| crystal | symmetry | functional | result | observed |
|---|---|---|---|---|
| Na3InV2O8 | C2/m | r2SCAN shifted to the HSE06 gap | refractive index at 589 nm (along b) 1.89; refractive index at 589 nm (at 41° from c) 1.90; refractive index at 589 nm (at 42° from a) 1.94 | - |
| C4H10CoKN2O7 | P2/c | r2SCAN+U+rVV10 shifted to the HSE06 gap | refractive index at 589 nm (at 8° from c) 1.58; refractive index at 589 nm (along b) 1.62; refractive index at 589 nm (nearly perpendicular to the bc plane) 1.70 | - |
| CsYFeCl6 | C2 | r2SCAN+U+rVV10 shifted to the HSE06 gap | refractive index at 589 nm (at 25° from c) 1.68; refractive index at 589 nm (along b) 1.69; refractive index at 589 nm (at 26° from a) 1.69 | - |
| TlPdBr3 | C2/c | r2SCAN+rVV10 shifted to the HSE06 gap | refractive index at 589 nm (at 44° from c) 2.40; refractive index at 589 nm (along b) 2.51; refractive index at 589 nm (at 44° from a) 2.81 | - |
| Ca5UN4 | C2/m | r2SCAN shifted to the HSE06 gap | refractive index at 589 nm (at 17° from b) 2.19; refractive index at 589 nm (at 32° from a) 2.39; refractive index at 589 nm (at 41° from c) 3.03 | - |
| LiTlTiF6 | P312 | r2SCAN shifted to the HSE06 gap | refractive index at 589 nm (across c) 1.63; refractive index at 589 nm (along c) 1.65 | - |
| BaRuF6 | P-1 | r2SCAN shifted to the HSE06 gap | refractive index at 589 nm (at 39° from b) 1.67; refractive index at 589 nm (at 12° from c) 1.69; refractive index at 589 nm (at 53° from b) 1.72 | - |
| BaPr2ZnS5 | I4/mcm | r2SCAN shifted to the HSE06 gap | refractive index at 589 nm (across c) 2.65; refractive index at 589 nm (along c) 2.61 | - |
| Ho(CO3)(OH) | P2_12_12_1 | r2SCAN shifted to the HSE06 gap | refractive index at 589 nm (along a) 1.77; refractive index at 589 nm (along b) 1.71; refractive index at 589 nm (along c) 1.76 | - |
| Pr2O2IBr | P4mm | r2SCAN+rVV10 shifted to the HSE06 gap | refractive index at 589 nm (across c) 2.18; refractive index at 589 nm (along c) 2.09 | - |
| MgSb2Se4 | C2/m | r2SCAN+rVV10 shifted to the HSE06 gap | refractive index at 589 nm (at 39° from a) 4.25; refractive index at 589 nm (along b) 5.05; refractive index at 589 nm (at 12° from c) 5.13 | - |
| TlAuCl2 | R-3m | r2SCAN shifted to the HSE06 gap + spin-orbit coupling | refractive index at 589 nm (across c) 2.04; refractive index at 589 nm (along c) 2.34 | - |
| Cu2NiBr8 | P-1 | r2SCAN+U+rVV10 shifted to the HSE06 gap | refractive index at 589 nm (at 34° from c) 2.04; refractive index at 589 nm (at 24° from b) 2.23; refractive index at 589 nm (at 23° from a) 3.53 | - |
| MnPdO4 | P2_1/c | r2SCAN+U shifted to the HSE06 gap | refractive index at 589 nm (at 46° from a) 3.46; refractive index at 589 nm (at 58° from c) 3.62; refractive index at 589 nm (at 44° from c) 3.77 | - |
| brownmillerite La2Co2O5 | - | r2SCAN+U shifted to the HSE06 gap | refractive index at 589 nm (along a) 2.14; refractive index at 589 nm (along b) 2.16; refractive index at 589 nm (along c) 2.17 | - |
| chalcopyrite zinc germanium dinitride | - | r2SCAN shifted to the HSE06 gap | refractive index at 589 nm (across c) 2.33; refractive index at 589 nm (along c) 2.34 | ZnGeN2 (Pna21): refractive index 2.34 (film, at 632.8 nm, in the basal plane, TM guided mode, assumed to be n_y), refractive index 2.46 (film, at 632.8 nm, along c, ellipsometry) |
| K2AgBr4 | P4/mmm | r2SCAN+rVV10 shifted to the HSE06 gap | refractive index at 589 nm (across c) 1.98; refractive index at 589 nm (along c) 1.67 | - |
| CaY2F8 | Cm | r2SCAN shifted to the HSE06 gap | refractive index at 589 nm (at 28° from c) 1.51; refractive index at 589 nm (at 13° from a) 1.53; refractive index at 589 nm (along b) 1.55 | - |
| NdGdH2Cl4 | P-6m2 | r2SCAN+rVV10 shifted to the HSE06 gap | refractive index at 589 nm (across c) 1.99; refractive index at 589 nm (along c) 1.85 | - |
| SrSiS3 | P2_1/c | r2SCAN+rVV10 shifted to the HSE06 gap | refractive index at 589 nm (along a) 2.04; refractive index at 589 nm (along b) 2.13; refractive index at 589 nm (perpendicular to the ab plane) 2.15 | - |
| Li2Tl2US4 | C2/m | r2SCAN shifted to the HSE06 gap | refractive index at 589 nm (at 30° from a) 2.43; refractive index at 589 nm (at 50° from c) 2.58; refractive index at 589 nm (along b) 2.65 | - |
| AgVF6 | P4_2/mcm | r2SCAN shifted to the HSE06 gap | refractive index at 589 nm (across c) 2.23; refractive index at 589 nm (along c) 2.18 | - |
| Ta2FePtSn2 | I-42d | r2SCAN shifted to the HSE06 gap | refractive index at 589 nm (across c) 5.85; refractive index at 589 nm (along c) 5.67 | - |
| 2H-plumbous iodide | P-3m1 | r2SCAN+rVV10 shifted to the HSE06 gap | refractive index at 589 nm (across c) 2.68; refractive index at 589 nm (along c) 2.62 | refractive index 2.8 (at 589 nm, in the basal plane), refractive index 2.13 (at 589 nm, along c) |